DFT results

Crystal, Symmetry, System, Theory, Remark, Result, expt.
HfSnTe4, Cmc21, -, HSE06, -, calculated lowest direct bandgap 0.54 eV, -
Na3Ga3Te2O12, Ia-3d, (110) surface, r2SCAN, may be polar, surface formation energy 1.6 J/m^2, -
Zr3Cu3Sn3H2(30-32), #189, -, r2SCAN, -, non-dissociative CH4 adsorption energy with the r2SCAN functional -0.31 eV, -
WIr7, #225, -, r2SCAN, -, net spin moment 0.0 μ_B/atom, -
Hg4GeS6, #9, -, HSE06, -, calculated lowest direct bandgap 1.19 eV; calculated SOC-corrected band gap 1.18 eV; ρ 6.57 g/cm³; energy above the lowest-energy combination of other phases 18 meV per atom, "density 6.92 g/cm³ (low-temperature monoclinic, calculated from lattice parameters, X-ray density)"
Sr2BeP2, #36, -, HSE06, -, formation enthalpy -1.0 eV per atom, -
La2ZnNiO6, #14, -, HSE06, -, calculated bandgap 2.2 eV, -
Y3Ru2Hg, #123, -, r2SCAN, -, modulus of rigidity (G) 38 GPa; Young's modulus 100 GPa, -